the ClF3 + bare TiN(111) (Ti-terminated) system (coverage 1.08 per nm², reacted: split into Cl (on Ti) and 3 × F (on Ti), 3 Cl-F bonds opened) was studied in vdW-DF2, where its shortest Cl-Ti bond length between adsorbate and surface equals 2.53 angstrom. AlCl3 adsorbed on bare anatase TiO2(001) (coverage 0.78 per nm², intact) was studied in r2SCAN+rVV10 (remark: partly dissociated, with a bond stretched by over 18%; the real surface's reconstruction is left out; a bond of the surface opens), where its shortest Cl-Ti bond length between adsorbate and surface equals 2.34 angstrom, its shortest Al-O bond length between adsorbate and surface equals 1.78 angstrom and its largest Δd(Al-Cl) on adsorption equals 0.437 angstrom. Within r2SCAN+rVV10, atomic Cl adsorbed on bare C54-TiSi2(001) (coverage of 0.64 × 10¹⁴ cm⁻²) (remark: the clean slab may have lower forms; the thin slab distorts; the surface is metastable, as it has a lower form; a bond of the surface opens) is found to have a shortest Cl-Ti bond length between adsorbate and surface of 2.47 angstrom. the CH(SiCl2)CHCHCHCH ring adsorbed on the silicon-terminated (210) face of TiSi (axes ordered b < c < a) was studied in rev-vdW-DF2, where its minimum adsorbate–surface Cl–Ti distance equals 2.59 angstrom, its minimum adsorbate–surface Si–Ti distance equals 2.45 angstrom, its d_max(Cl-Si) within the adsorbate equals 2.30 angstrom, its d_Si–C of the adsorbed species equals 1.97 angstrom and its longest carbon-carbon bond length in the adsorbate equals 1.48 angstrom. the HCl adsorption complex on clean Ti(0001) (coverage 0.84 per nm², reacted: split into Cl (on Ti) and H (on Ti), 1 Cl-H bond opened) was studied in RPBE (remark: the slab's magnetism is unchecked), where its shortest Cl-Ti bond length between adsorbate and surface equals 2.54 angstrom.